Calculated properties

Sn3Ge4C in P3m1, #156 / PBE (remark: doubtful) / electronic DOS in a window of about ±0.2 eV centered on the Fermi energy 0.125 states/eV per atom
TiCoSi in P-62m, #189 / PBE / electronic DOS in a window of about ±0.2 eV centered on the Fermi energy 0.750 states/eV per atom
ordered SrPd2AsSb0.5P0.5 in P4mm, #99 / rSCAN / electronic DOS in a window of about ±0.2 eV centered on the Fermi energy 0.406 states/eV per atom
CoP4 in Immm, at 3 GPa / SCAN / electronic DOS in a window of about ±0.2 eV centered on the Fermi energy 0.456 states/eV per atom
Sc2Ni2Sn in P4/mbm, #127 / LAK / electronic DOS in a window of about ±0.2 eV centered on the Fermi energy 0.636 states/eV per atom
TaSiC2 in P-4m2 / PW91 / electronic DOS in a window of about ±0.2 eV centered on the Fermi energy 0.532 states/eV per atom / average band velocity magnitude at E_F 4.002 10⁵ m/s
Ag2CuSn in P3m1, #156, at p = 7.5 GPa / WC / electronic DOS in a window of about ±0.2 eV centered on the Fermi energy 0.330 states/eV per atom
La2FeAlO6 in I4/m / BLYP / electronic DOS in a window of about ±0.2 eV centered on the Fermi energy 0.176 states/eV per atom / spin polarization around the Fermi energy -4.34 % / largest local spin magnetic moment μ_spin 3.771 Bohr magnetons
ordered Ge0.75Sn0.25 in C2/m, #12 / PBEsol / electronic DOS in a window of about ±0.2 eV centered on the Fermi energy 0.101 states/eV per atom
ordered Hf0.25Ti0.75N in Cmmm, #65, biaxially strained by +2% in the (001) plane, cell otherwise fixed / AM05 / electronic DOS in a window of about ±0.2 eV centered on the Fermi energy 0.448 states/eV per atom
beta-Sn in I41/amd, #141, biaxially strained by +3% in the (001) plane / PBE+SOC / electronic DOS in a window of about ±0.2 eV centered on the Fermi energy 0.537 states/eV per atom / average band velocity magnitude at E_F 11.92 10⁵ m/s
B2 RuTi in Pm-3m / r2SCAN / electronic DOS in a window of about ±0.2 eV centered on the Fermi energy 0.226 states/eV per atom / average band velocity magnitude at E_F 7.436 10⁵ m/s
ordered HgS0.5Se0.5 in Amm2, #38 / LDA / electronic DOS in a window of about ±0.2 eV centered on the Fermi energy 0.396 states/eV per atom / average band velocity magnitude at E_F 6.416 10⁵ m/s
ReFe2Si in Fm-3m, #225 / WC / electronic DOS in a window of about ±0.2 eV centered on the Fermi energy 0.741 states/eV per atom / average band velocity magnitude at E_F 2.919 10⁵ m/s / spin polarization around the Fermi energy 64.47 % / largest local spin magnetic moment μ_spin 1.199 Bohr magnetons
Ni2Ga in P63/mmc, #194 / PBE (remark: doubtful) / electronic DOS in a window of about ±0.2 eV centered on the Fermi energy 0.503 states/eV per atom
HfNi2Si2 in I4/mmm, +2.4% biaxial strain in the (001) plane / PBE+SOC / electronic DOS in a window of about ±0.2 eV centered on the Fermi energy 0.494 states/eV per atom